First-principles data

With r²SCAN+rVV10, we obtain for EuBr2 (space group P4/n) an ω_max of 164 cm⁻¹, a highest zone-center longitudinal optical phonon frequency of 163 cm⁻¹, an average phonon frequency of 93 cm⁻¹, a Debye temperature θD from the average phonon frequency of 178 K, a width of the largest phonon bandgap of 0 cm⁻¹ and a vibrational zero-point energy of 17.3 meV per atom.
With r2SCAN meta-GGA, we obtain for AlSiO3(OH) (space group P21/c) an ω_max of 3045 cm⁻¹, a highest zone-center longitudinal optical phonon frequency of 3045 cm⁻¹, an average phonon frequency of 702 cm⁻¹, a Debye temperature θD from the average phonon frequency of 1347 K, a width of the largest phonon bandgap of 1646 cm⁻¹ and a vibrational zero-point energy of 130.6 meV per atom.
With r2SCAN meta-GGA, we obtain for SrTiSi3O9 (space group P-6c2) an ω_max of 1130 cm⁻¹, an average phonon frequency of 484 cm⁻¹, a Debye temperature θD from the average phonon frequency of 929 K, a width of the largest phonon bandgap of 90 cm⁻¹, a vibrational zero-point energy of 90.1 meV per atom and a constant-volume specific heat (Cv, 298 K) of 0.626 J g⁻¹ K⁻¹.
Calculations on Th3P4-type Th3Sb4 with r²SCAN+rVV10 (remark: may be too low, without LO-TO splitting) yield an ω_max of 150 cm⁻¹.
Calculations on LaPtSi2 (space group Cmcm) with r2SCAN meta-GGA yield an ω_max of 370 cm⁻¹, an average phonon frequency of 194 cm⁻¹, a Debye temperature θD from the average phonon frequency of 373 K, a width of the largest phonon bandgap of 26 cm⁻¹, a vibrational zero-point energy of 36.1 meV per atom and a constant-volume specific heat (Cv, 298 K) of 0.234 J g⁻¹ K⁻¹.
With r2SCAN meta-GGA, we obtain for Cu3PSe4 (space group I-42m) (remark: may be too low, without LO-TO splitting) an ω_max of 364 cm⁻¹.
Calculations on Sm3WO6(BO3) (space group P63) with r2SCAN meta-GGA yield an ω_max of 1362 cm⁻¹, a highest zone-center longitudinal optical phonon frequency of 1362 cm⁻¹, an average phonon frequency of 406 cm⁻¹, a Debye temperature θD from the average phonon frequency of 778 K, a width of the largest phonon bandgap of 322 cm⁻¹ and a vibrational zero-point energy of 75.4 meV per atom.
With r2SCAN meta-GGA, we obtain for infinite-layer CaCuO2 (remark: may be too low, without LO-TO splitting) an ω_max of 632 cm⁻¹.
Calculations on CaRh2Sn (space group Fm-3m) with r2SCAN meta-GGA yield an ω_max of 277 cm⁻¹, an average phonon frequency of 155 cm⁻¹, a Debye temperature θD from the average phonon frequency of 298 K, a width of the largest phonon bandgap of 97 cm⁻¹, a vibrational zero-point energy of 28.9 meV per atom and a constant-volume specific heat (Cv, 298 K) of 0.259 J g⁻¹ K⁻¹.
With r2SCAN meta-GGA, we obtain for chalcopyrite Ga0.5Al0.5N an ω_max of 844 cm⁻¹, a highest zone-center longitudinal optical phonon frequency of 844 cm⁻¹, an average phonon frequency of 477 cm⁻¹, a Debye temperature θD from the average phonon frequency of 915 K, a width of the largest phonon bandgap of 65 cm⁻¹ and a vibrational zero-point energy of 88.7 meV per atom.
With r2SCAN meta-GGA, we obtain for Mg3HfZr2N6 (space group C2/m) an ω_max of 682 cm⁻¹, a highest zone-center longitudinal optical phonon frequency of 676 cm⁻¹, an average phonon frequency of 366 cm⁻¹, a Debye temperature θD from the average phonon frequency of 703 K, a width of the largest phonon bandgap of 0 cm⁻¹ and a vibrational zero-point energy of 68.1 meV per atom.
With r²SCAN+U, we obtain for NaCoF3 (space group Pnma) an ω_max of 519 cm⁻¹, a highest zone-center longitudinal optical phonon frequency of 519 cm⁻¹, an average phonon frequency of 244 cm⁻¹, a Debye temperature θD from the average phonon frequency of 467 K, a width of the largest phonon bandgap of 31 cm⁻¹ and a vibrational zero-point energy of 45.3 meV per atom.
Calculations on Y2WO6 (space group P212121) with r2SCAN meta-GGA yield an ω_max of 848 cm⁻¹, a highest zone-center longitudinal optical phonon frequency of 848 cm⁻¹, an average phonon frequency of 359 cm⁻¹, a Debye temperature θD from the average phonon frequency of 688 K, a width of the largest phonon bandgap of 65 cm⁻¹ and a vibrational zero-point energy of 66.7 meV per atom.
With r2SCAN meta-GGA, we obtain for EuPtSi (space group P213) an ω_max of 406 cm⁻¹, an average phonon frequency of 167 cm⁻¹, a Debye temperature θD from the average phonon frequency of 321 K, a width of the largest phonon bandgap of 161 cm⁻¹, a vibrational zero-point energy of 31.1 meV per atom and a constant-volume specific heat (Cv, 298 K) of 0.184 J g⁻¹ K⁻¹.
Calculations on Tl(H2)(SH) (space group Pmc21) with r²SCAN+rVV10 yield an ω_max of 4317 cm⁻¹ and a highest zone-center longitudinal optical phonon frequency of 4317 cm⁻¹.
With r2SCAN meta-GGA, we obtain for TiIrSi (space group Pnma) an ω_max of 457 cm⁻¹, an average phonon frequency of 233 cm⁻¹, a Debye temperature θD from the average phonon frequency of 448 K, a width of the largest phonon bandgap of 61 cm⁻¹, a vibrational zero-point energy of 43.4 meV per atom and a constant-volume specific heat (Cv, 298 K) of 0.246 J g⁻¹ K⁻¹.